First-principles data

[r2SCAN meta-GGA] heavily antimony-doped 3C-SiC (F-43m, doping concentration 3.0×10²¹ cm⁻³, 6.25% Si-site substitution), neutral dopants in a periodic supercell, undoped r2SCAN lattice parameters, without SOC (remark: not checked against measurements): mean energy of the Sb s level in the conduction band (above the valence band edge) = 4.79 eV, bottom of the Sb s level in the conduction band (above the valence band edge) = 4.22 eV, top of the Sb s level in the conduction band (above the valence band edge) = 5.18 eV, filling of the Sb s level in the conduction band = 0.0 %, share on Sb of the Sb s level in the conduction band = 34 %